DFT results

- Bi₂SeTe₂, 2D form, strained +2% along both in-plane axes: HSE06@PBE theoretical smallest direct gap 1.582 eV
- cubic Ca₆O₈Zr (space group Fm-3m, no. 225): HSE06@PBE theoretical smallest direct gap 6.040 eV